Computed values

r²SCAN + SOC gives La2 Mn1 O2 Se2 in #115 a μ_orb of Mn (spins ∥ c) of 0.014 μ_B and an orbital magnetic moment of manganese with spins along the a axis of 0.016 μ_B.
r²SCAN+U predicts that CaY3Ti4O12 in P1 has a mean atomic volume of 11.6 Å³ per atom.
DFT-r2SCAN gives amorphous Bi40Nb19Te41 oxide (remark: a learned potential made the glass) a static dielectric constant of 26.482.
DFT-r2SCAN gives berlinite-type gallium phosphate (evaluated at temperature T = 600 K) an intragranular κ_lat along the a axis (grain size 100 nm) of 1.7 W m-1 K-1, a κ_L ∥ b (within one 100 nm grain) of 1.7 W m-1 K-1 and a lattice thermal conductivity κ_L of an individual 100 nm crystallite along the c axis of 2.9 W m-1 K-1.